Computed values

At the HSE06 level, ZnSiSb2 (space group I-42d) shows a heat of formation of -0.04 eV atom⁻¹. According to SG4, tetragonal BeZn3S4 (space group I-42m) has a heat of formation of -0.80 eV atom⁻¹. According to PBEsol, trigonal Ba2SeH2 (space group P-3m1) has a heat of formation of -1.13 eV atom⁻¹. At the OFR2 level, orthorhombic Pt5PdGe2Si (space group Amm2) shows a heat of formation of -0.49 eV atom⁻¹. At the MACE-MPA-0 (machine-learned potential) level, orthorhombic NbRuPdCu (space group Pmmm) shows a heat of formation of -0.18 eV atom⁻¹. At the BEEF-vdW level, monoclinic Cs2Au2Zn2TeSe3 (space group Cm) shows a heat of formation of -0.75 eV atom⁻¹. According to LDA, trigonal HgMg2SSe2 (space group P3m1) has a heat of formation of -0.97 eV atom⁻¹. According to TPSS, hexagonal GaBr2I (space group P6_3/mmc) (remark: doubtful: it includes the strain energy of another functional's geometry) has a heat of formation of -0.36 eV atom⁻¹.